| compound | space group | system | theory | remark | result |
|---|---|---|---|---|---|
| hydroxylated monoclinic HfO2(-111), with 2.3 terminal OH, 2.3 bridging OH and 2.3 H2O per nm² | - | Cl atom (in Cl3Si; bonded to Si, and to Hf of the surface; one of 2 alike) of reacted SiCl4 (split into Cl3Si (on Hf and O) and Cl (with no bond to the surface)), coverage 0.76 per nm² | PBEsol ΔSCF on r2SCAN+rVV10 geometries | its lab check passed, but had no case like this; other products may be lower | Cl 2p3/2 core-level binding energy (CLBE, from the surface's pre-adsorption vacuum level, aligned to one measured peak) 204.10 eV |
| Gd-doped polar orthorhombic HfO2 (Pca2₁) with Gd on 6.25% of cation sites and charge-compensating vacancies on 1.56% of O sites | - | (111) film, -3% biaxial strain, Hf30Gd2O63 SQS cell, homogeneous polarization switching via the tetragonal phase | r2SCAN+rVV10 | 4f levels left out | transition-state volume per cation 32.93 Å³; computed energy band gap (at the transition state) 4.1 eV |
| 3-atom Sn cluster on the bare RuAl(110) surface | - | not reacted with the substrate | r2SCAN+rVV10 | this method missed its lab check; the slab's magnetism may be an artefact | energy of the heaped or upright form relative to the flat-lying form 1.91 eV |
| 2H-MoTe2 (P63/mmc) with I on 1% of the Te sites (2.6×10²⁰ cm⁻³) | - | bulk layered crystal, periodic array of neutral dopants, at the undoped r2SCAN+rVV10 lattice | r2SCAN on r2SCAN+rVV10 geometries | the same calculation in HSE06 missed its lab check | relative change in optical effective mass due to spin-orbit coupling for the undoped host with rigid bands at the same electron density 2 % |
| clean Si0.75Ge0.25(001)-2×1 | - | band of the rock of GeH3 bonded to Si (mixed with the motion of the slab's own bonds; 2 modes per cell) at the reacting site after the step GeH4(g) → GeH3* + H* (at the two atoms of one dimer (bare Si and bare Si)), simulation cell of 2.4 nm² | r2SCAN+rVV10 | not checked against measurements; the product may have lower forms | integrated IR absorption intensity per cell, polarised along the surface normal 1.5 km/mol |
| bare Ta(110) | - | ordered monolayer of the phosphonic acid C11H25O3P (R-PO(OH)2 → RPO3H* + ½ H2, R = undecyl), 3.72 molecules per nm², 2 per cell | rev-vdW-DF2 | not checked against measurements | SAM formation energy per molecule vs the unfunctionalized surface and gas-phase precursor (negative if exothermic) -3.96 eV; reaction energy per unit area relative to the uncoated surface and gas-phase molecules (negative = favorable) -14.7 eV/nm²; surface work function prior to functionalisation 5.02 eV |
| bare Rh(100) following chlorine adsorption, 20.9 × 10¹⁴ cm⁻² Cl added | - | cell area 1.15 nm² | r2SCAN+rVV10 | a rebuilt layer, which a real surface needn't reach; its electronic state is in doubt; r2SCAN+rVV10's magnetism here may be an artefact | N_broken (back bonds, per cell) 44 |
| the gas-phase dissociative electron attachment e⁻ + WCl5(OSiMe3) → WCl4(OSiMe3) + Cl⁻ | - | - | PBE0-D3(BJ)//ωB97X-D3(BJ) | not checked against measurements | thermodynamic energy threshold E_thr at 0 K -1.25 eV |
| adsorbed N atom on Mo(110) in the presence of preadsorbed ethylcyclopentadienyl (2.3 nm⁻²) | - | A = 1.75 nm² | rev-vdW-DF2 | - | shortest N-Mo distance (adsorbate N, surface Mo) 1.95 angstrom |
| wurtzite aluminum nitride | - | substitutional Ca impurity at the Al site paired with a substitutional O impurity at the N site, charge +1, spin 1/2, about C1 symmetry, nucleus: N with 3 Al at 1.90 to 1.94 Å and 1 Ca at 2.22 Å, with the most spin | r2SCAN on HSE06 geometries | - | ¹⁴N nuclear quadrupole coupling constant 4.73 MHz; integrated spin magnetization in the atom's Voronoi volume 0.695 electrons |
| diffusion of the pair of substitutional Sn and a vacancy on Al sites along the (112)[1-10] symmetric tilt grain boundary in θ-CuAl2 | - | - | DFT (r2SCAN) | not checked against measurements; a lower path may exist | migration barrier E_m, [1-10] direction 1.53 eV; migration barrier E_m, [11-1] direction 1.53 eV; lowest-direction migration energy relative to bulk 0.73 eV; migration barrier in the easiest direction minus the bulk's, plus the segregation energy -0.43 eV |
| Si vacancy near the interface of HfO2/SiO2 on Si0.75Ge0.25(001) pseudomorphically strained to Si | - | 3.1 Å into Si0.75Ge0.25 from interface 1 (top (001) face of Si0.75Ge0.25, in contact with SiO2) | hybrid DFT (HSE06) | one site in one model; shallow levels aren't counted; the defect moves or rebonds away from this site | lowest-energy charge state with the Fermi level at the Si0.75Ge0.25 valence band edge 0.00 e; equilibrium charge state with E_F at the conduction band edge of Si0.75Ge0.25 -2 e |
| ligand substitution reaction [Au(C2H3N3)(H2O)3]³⁺ + C2H3N3 → [Au(C2H3N3)2(H2O)2]³⁺ + H2O in water | - | ligand, in any protonation state: 1,2,4-triazole | r2SCAN-D4/SMD//B3LYP-D4 with 12 explicit outer waters | the same calculation in ωB97M-V/SMD missed its lab check; the method's mean absolute error on like measurements is 2.9 log units | log K for binding at 25 °C 7.9 |
| rutile (titania) | - | substitutional Ni impurity at the Ti site, N↑ − N↓ equivalent to 0 μB at q = 0 and 1 μB at q = -1 | DD-r2SCAN | the same atoms are lower as another defect; the spin is unsure; a lower electronic state was found; depends on the cell's size; such values missed their lab check | 0 K emission peak width (FWHM) for capture of a CBM electron by the 0 charge state 0.51 eV |
| interstitial B at the (211) twin boundary in C11b MoSi2 | - | area per solute atom of 0.85 nm² | DFT (r2SCAN) | not checked against measurements | interstitial segregation energy from bulk MoSi2 at the lowest-energy segregation site (negative if exothermic) -1.21 eV |
| uncoated beta-Ga2O3(010) | - | ordered monolayer of the carboxylic acid C19H38O2 (R-COOH → RCOO* + H*, R = octadecyl, H* on a surface anion) | optB88-vdW on rev-vdW-DF2 geometries | not checked against measurements; the uncoated surface has a lower, rebuilt form; a small difference, which magnifies errors | differential reaction energy per molecule from 1.46 to 2.91 molecules/nm² (negative = favorable) -4.2 eV; differential reaction energy per molecule from 2.91 to 4.37 molecules/nm² (negative = favorable) -4.3 eV |
| otherwise adsorbate-free InAs(110) surface | - | reaction PH3(g) + CH3* → PH2* + CH4(g) (exchange with a surface group; the molecule's H atom bonds to the surface group's C atom, and the rest of the molecule stays on the surface) at a surface In atom, H on an adjacent As, 1.57 nm² surface cell | rev-vdW-DF2//r2SCAN+rVV10 | not checked against measurements | E_a (relative to the adsorbed state) 1.02 eV; apparent activation energy (TS relative to the separated reactants) 0.41 eV; ΔE‡_rev (adsorbed products) 1.46 eV |
| gas-phase dissociative electron attachment e⁻ + MnCpF → MnF + Cp⁻ | - | - | CCSD(T)//ωB97X-D3(BJ) | not checked against measurements | thermodynamic energy threshold E_thr at 0 K 1.58 eV |
| second transition state in the aqueous cleavage of the Si-Si bond of SiF2-Si on an edge of a ten-atom cage cut from silicon and capped with H, as on a (100) face (a cluster model of silicon) by acid hydrolysis with H3O⁺ | - | 3 further explicit waters, etchant at 1 mol/L, associative path; at this point: H transfer | ωB97M-V/SMD//B3LYP-D4 | - | Si–Si(leaving group) Wiberg bond index 0.91; central Si atomic charge (IAO) 1.20 e; IAO-derived partial atomic charge on the Si being displaced -0.03 e |
| hexagonal lanthana | P-3m1 | substitutional Sr impurity at the La site paired with a H interstitial, q = 0, point group C1 | HSE06 at r2SCAN's lattice | - | d(H–O) at the defect 0.968 angstrom; H···O distance from the defect H atom to the nearest acceptor it points toward 2.043 angstrom |
| amorphous ternary oxide containing gallium and zinc in a mole ratio of 2 to 1 | - | O atom (bonded to 2 Ga and 1 Zn; 3.07 Å from the defect) at an O vacancy holding one H (charge +1; as H on metal; the missing O was bonded to 3 Ga; nearest metals Ga at 1.6 Å, Ga at 2.2 Å, Ga at 2.7 Å, Zn at 3.2 Å and Ga at 3.5 Å) | DFT (r2SCAN) | not checked against measurements; a learned potential made the glass; without the cell's charged background, about 0.2 eV higher per unit of positive charge; with the core hole its sign may differ | initial-state ΔBE(O 1s) vs. the O mean in the defect-free film 0.13 eV; O 1s BE shift (initial state only, same atom, defective minus pristine) 0.02 eV |
| β-ZrF4(100) with one added ZrF4 unit | - | ligand transfer F* + AlCl(CH3)2 → CH3* + AlFCl(CH3), which hands CH3 to the added Zr atom (originally bonded to 6 F), 1.54 nm² cell | HSE06-D3(BJ)//r2SCAN+rVV10 | not checked against measurements; a surface atom is also pulled from its site; the product has a lower form | ΔE (separated reactants → separated products) 1.15 eV; desorption energy of the product molecule 2.56 eV |
| silicon carbodiimide nitride (Si2CN4) | Aea2 | Ni interstitial | DFT (r2SCAN) | a lower state may be missing | Ni local moment for q = +2 (PAW sphere) 1.53 μ_B; Ni local moment for q = +1 (PAW sphere) 0.93 μ_B; Ni local moment for q = -1 (PAW sphere) 0.26 μ_B; Ni local moment for q = -3 (PAW sphere) 0.02 μ_B |
| Ce-doped wurtzite ZnO with Ce on 2.08% of cation sites and charge-compensating vacancies on 2.08% of cation sites | - | fully relaxed, single Zn46CeO48 SQS | r2SCAN+rVV10 | not checked against measurements | ε_⊥(0) relative to c at fixed strain 10.73; ε_zz (static, z ∥ c) at constant strain 10.29 |